Calculated properties

Sb replacing Si at the (011) twin boundary in NiSi with the MnP structure, most stable site, one solute atom per 0.66 nm² by r²SCAN -> closest Sb-Ni separation at the solute atom 2.42 Å, closest Sb-Si separation at the solute atom 2.81 Å, QTAIM charge of the Sb solute 0.38 e, atomic volume of the Sb solute (Voronoi) 14.5 Å³